Calculated properties

Within a collision-limit estimate on r2SCAN-D4//PBE0-D3(BJ), the gas-phase reaction Y(OSiMe3)3 → Y(OSiMe3)2 + OSiMe3 (remark: not checked against measurements) is found to have a log10 of an upper bound on the high-pressure rate constant in s⁻¹ at 200 °C of -38.6, a log10 of an upper bound on the high-pressure rate constant in s⁻¹ at 300 °C of -28.7 and a log10 of an upper bound on the high-pressure rate constant in s⁻¹ at 400 °C of -21.7. the gas-phase reaction [Nb(NH2)5]2 → 2 Nb(NH2)5 was studied in a collision-limit estimate on ωB97M(2)//PBE0-D3(BJ) (remark: not checked against measurements), where its log10 of an upper bound on the high-pressure rate constant in s⁻¹ at 200 °C equals 7.1, its log10 of an upper bound on the high-pressure rate constant in s⁻¹ at 300 °C equals 9.6 and its log10 of an upper bound on the high-pressure rate constant in s⁻¹ at 400 °C equals 11.4. Within a collision-limit estimate on CCSD(T)//PBE0-D3(BJ), the gas-phase reaction IrCl(CO)2 → Ir(CO)2 + Cl (remark: not checked against measurements; spin-orbit coupling is treated only roughly) is found to have a log10 of an upper bound on the high-pressure rate constant in s⁻¹ at 200 °C of -25.5, a log10 of an upper bound on the high-pressure rate constant in s⁻¹ at 300 °C of -18.3 and a log10 of an upper bound on the high-pressure rate constant in s⁻¹ at 400 °C of -13.2. the gas-phase reaction FeCpCl(CO)2 → FeCp(CO)2 + Cl was studied in a collision-limit estimate on CCSD(T)//PBE0-D3(BJ) (remark: not checked against measurements; a large T1 diagnostic), where its log10 of an upper bound on the high-pressure rate constant in s⁻¹ at 200 °C equals -15.7, its log10 of an upper bound on the high-pressure rate constant in s⁻¹ at 300 °C equals -10.0 and its log10 of an upper bound on the high-pressure rate constant in s⁻¹ at 400 °C equals -5.9. the gas-phase reaction [NbH5]2 → 2 NbH5 was studied in a collision-limit estimate on ωB97M(2)//PBE0-D3(BJ) (remark: not checked against measurements), where its log10 of an upper bound on the high-pressure rate constant in s⁻¹ at 200 °C equals -14.1, its log10 of an upper bound on the high-pressure rate constant in s⁻¹ at 300 °C equals -8.3 and its log10 of an upper bound on the high-pressure rate constant in s⁻¹ at 400 °C equals -4.3. the gas-phase reaction [SiMe2]2 → 2 SiMe2 was studied in a collision-limit estimate on r2SCAN-D4//PBE0-D3(BJ) (remark: not checked against measurements), where its log10 of an upper bound on the high-pressure rate constant in s⁻¹ at 200 °C equals -9.0, its log10 of an upper bound on the high-pressure rate constant in s⁻¹ at 300 °C equals -4.1 and its log10 of an upper bound on the high-pressure rate constant in s⁻¹ at 400 °C equals -0.6. Within a collision-limit estimate on PBE0-D3(BJ), the gas-phase reaction ZrF2(OH)2 → ZrF(OH)2 + F (remark: not checked against measurements) is found to have a log10 of an upper bound on the high-pressure rate constant in s⁻¹ at 200 °C of -53.2, a log10 of an upper bound on the high-pressure rate constant in s⁻¹ at 300 °C of -41.0 and a log10 of an upper bound on the high-pressure rate constant in s⁻¹ at 400 °C of -32.5. Within a collision-limit estimate on ωB97M-V//PBE0-D3(BJ), the gas-phase reaction InMe(OH)2 → InMe(OH) + OH (remark: not checked against measurements) is found to have a log10 of an upper bound on the high-pressure rate constant in s⁻¹ at 200 °C of -22.5, a log10 of an upper bound on the high-pressure rate constant in s⁻¹ at 300 °C of -15.5 and a log10 of an upper bound on the high-pressure rate constant in s⁻¹ at 400 °C of -10.5. the gas-phase reaction Ni(dmae)2 → Ni(dmae) + dmae (dmae: 2-dimethylaminoethoxo) was studied in a collision-limit estimate on PBE0-D3(BJ) (remark: not checked against measurements; a ground state's spin is unsure), where its log10 of an upper bound on the high-pressure rate constant in s⁻¹ at 200 °C equals -22.5, its log10 of an upper bound on the high-pressure rate constant in s⁻¹ at 300 °C equals -14.6 and its log10 of an upper bound on the high-pressure rate constant in s⁻¹ at 400 °C equals -9.1. Within a collision-limit estimate on ωB97M-V//PBE0-D3(BJ), the gas-phase reaction Zr(NEtMe)4 → Zr(NEtMe)3 + NEtMe (remark: not checked against measurements) is found to have a log10 of an upper bound on the high-pressure rate constant in s⁻¹ at 200 °C of -20.5, a log10 of an upper bound on the high-pressure rate constant in s⁻¹ at 300 °C of -13.4 and a log10 of an upper bound on the high-pressure rate constant in s⁻¹ at 400 °C of -8.3. the gas-phase reaction LaCp2H → LaCp2 + H was studied in a collision-limit estimate on CCSD(T)//PBE0-D3(BJ) (remark: not checked against measurements; a large T1 diagnostic), where its log10 of an upper bound on the high-pressure rate constant in s⁻¹ at 200 °C equals -17.1, its log10 of an upper bound on the high-pressure rate constant in s⁻¹ at 300 °C equals -11.4 and its log10 of an upper bound on the high-pressure rate constant in s⁻¹ at 400 °C equals -7.4. Within a collision-limit estimate on ωB97M(2)//PBE0-D3(BJ), the gas-phase reaction BCl2(NEtMe) → BCl(NEtMe) + Cl (remark: not checked against measurements) is found to have a log10 of an upper bound on the high-pressure rate constant in s⁻¹ at 200 °C of -38.3, a log10 of an upper bound on the high-pressure rate constant in s⁻¹ at 300 °C of -28.6 and a log10 of an upper bound on the high-pressure rate constant in s⁻¹ at 400 °C of -21.8. the gas-phase reaction ZnH(OtBu) → ZnH + OtBu was studied in a collision-limit estimate on PBE0-D3(BJ) (remark: not checked against measurements), where its log10 of an upper bound on the high-pressure rate constant in s⁻¹ at 200 °C equals -21.1, its log10 of an upper bound on the high-pressure rate constant in s⁻¹ at 300 °C equals -14.2 and its log10 of an upper bound on the high-pressure rate constant in s⁻¹ at 400 °C equals -9.5. the gas-phase reaction Hf(tBu)Cl3 → HfCl3 + tBu was studied in a collision-limit estimate on r2SCAN-D4//PBE0-D3(BJ) (remark: not checked against measurements), where its log10 of an upper bound on the high-pressure rate constant in s⁻¹ at 200 °C equals -8.3, its log10 of an upper bound on the high-pressure rate constant in s⁻¹ at 300 °C equals -3.5 and its log10 of an upper bound on the high-pressure rate constant in s⁻¹ at 400 °C equals -0.1. the gas-phase reaction SiH3(GeH3) → SiH3 + GeH3 was studied in a collision-limit estimate on PBE0-D3(BJ) (remark: not checked against measurements), where its log10 of an upper bound on the high-pressure rate constant in s⁻¹ at 200 °C equals -14.9, its log10 of an upper bound on the high-pressure rate constant in s⁻¹ at 300 °C equals -9.2 and its log10 of an upper bound on the high-pressure rate constant in s⁻¹ at 400 °C equals -5.3. the gas-phase reaction [FeCl2]2 → 2 FeCl2 was studied in a collision-limit estimate on PBE0-D3(BJ) (remark: not checked against measurements; a ground state's spin is unsure), where its log10 of an upper bound on the high-pressure rate constant in s⁻¹ at 200 °C equals 3.0, its log10 of an upper bound on the high-pressure rate constant in s⁻¹ at 300 °C equals 5.7 and its log10 of an upper bound on the high-pressure rate constant in s⁻¹ at 400 °C equals 7.5.